Calculated properties

an O vacancy with added N near the interface of amorphous HfO2 on amorphous SiO2, 5.5 Å into the amorphous HfO2 from interface 1; r²SCAN (remark: one site in one model; a lower structure may be missing; not checked against measurements); dissociation energy for release of a free N atom, E_F at midgap of a-HfO2: 4.56 eV
near-interfacial V_O defect with one N atom added, a-SiO2 on a-InGaZnO4, 6.3 Å into the amorphous InGaZnO4 from interface 2; HSE06 (remark: one site in one model; an unsure charge correction; a lower structure may be missing; not checked against measurements); energy gain on capture of a free N atom (positive if bound), Fermi level at the a-InGaZnO4 conduction band minimum: 3.34 eV
near-interface V_O–N defect in the Al2O3/GaN(0001) stack, 0.8 Å into the amorphous Al2O3 from interface 1, the Ga face, (0001), of GaN against Al2O3; r²SCAN (remark: one site in one model; not checked against measurements); energy required to remove the N atom to a free neutral atom at fixed defect charge +1: 4.16 eV; energy required to remove the N atom to a free neutral atom at fixed defect charge 0: 5.22 eV; E_b vs. free N atom (E_F = E_c of GaN, > 0 if bound): 6.80 eV
N-decorated V_S near the interface between amorphous HfO2 and monolayer WS2, 1.5 Å into the monolayer WS2 from interface 1; r2SCAN+rVV10 (remark: one site in one model; not checked against measurements); energy required to remove the N atom to a free neutral atom at fixed defect charge 0: 6.28 eV; energy required to remove the N atom to a free neutral atom at fixed defect charge -1: 7.17 eV; passivation energy relative to a free N atom (positive for binding), E_F at the valence-band edge of monolayer WS2: 6.28 eV; E_b relative to an isolated N atom (positive if bound), E_F at midgap of monolayer WS2: 6.68 eV; E_b relative to an isolated N atom (positive if bound), E_F at the conduction-band minimum of monolayer WS2: 7.17 eV
N-decorated As vacancy near the Al2O3 interface on the Ga-terminated GaAs(001) surface, 1.7 Å into the GaAs from interface 1, the upper cation-terminated (001) face of GaAs against Al2O3; HSE06 (remark: one site in one model; the defect moves or rebonds away from this site; not checked against measurements); E_b vs. free N atom (E_F = E_c of GaAs, > 0 if bound): 5.10 eV
regular Si-Si bond site with nitrogen added near the interface between SiO2 and a (001)-oriented Si substrate (model 3), 1.6 Å into the Si from interface 1; HISS (remark: one site in one model; the defect moves or rebonds away from this site; not checked against measurements); energy required to remove the N atom to a free neutral atom at fixed defect charge +1: 8.04 eV; E_bind (isolated N atom reference, E_F = E_VBM(Si), > 0 if bound): 7.16 eV; binding energy referenced to a single N atom in vacuum (Fermi level midway between the Si VBM and CBM, positive for exothermic binding): 6.46 eV
O vacancy plus N close to the interface between SiO2 and a polar face of Al0.25Ga0.75N, 1.0 Å into the amorphous SiO2 from interface 1, the metal face, (0001), of Al0.25Ga0.75N against SiO2; r²SCAN (remark: one site in one model; not checked against measurements); energy required to remove the N atom to a free neutral atom at fixed defect charge +1: 4.84 eV; energy required to remove the N atom to a free neutral atom at fixed defect charge 0: 5.31 eV; E_b vs. free N atom (E_F = E_c of Al0.25Ga0.75N, > 0 if bound): 6.08 eV
an O vacancy with added N near the interface of amorphous ZrO2 on amorphous Al2O3, 0.1 Å into the amorphous Al2O3 from interface 1; HISS (remark: one site in one model; not checked against measurements); energy required to remove the N atom to a free neutral atom at fixed defect charge +1: 4.53 eV; energy required to remove the N atom to a free neutral atom at fixed defect charge 0: 6.50 eV; energy required to remove the N atom to a free neutral atom at fixed defect charge -1: 8.75 eV; energy gain on capture of a free N atom (positive if bound), Fermi level at the a-ZrO2 conduction band minimum: 8.75 eV